DFT results

[DFT-r2SCAN] amorphous InGaZnO4, In atom (bonded to 5 O; 3.89 Å from the defect) at an O vacancy holding one H (charge -1; as H on metal; the missing O was bonded to 3 In; nearest metals In at 1.9 Å, In at 2.0 Å, In at 2.2 Å, Zn at 3.0 Å and In at 3.1 Å) (remark: such values missed their lab check, which had only other elements; a learned potential made the glass; it may ionize in a larger cell; metals trap two of the electrons, and in HSE06 such forms are almost never as stable as charge +1; the sign means little, as η is near 1): nuclear quadrupole interaction constant C_Q(¹¹⁵In) = -245 MHz, EFG asymmetry parameter η = 0.96